1. copper sulphate (CuSO4) [P2_1/m], ultrathin sheet, 3 monolayers: HISS (remark: not the ground state) magnetic moment 0.17 μB/atom